A neutral missing Sn atom in C1 Sn1 Ti3 (Cmcm, No. 63) (periodic cell with 30 atoms) was studied in OFR2, where its N(E) within ~0.4 eV of EF equals 0.756 states/eV per atom.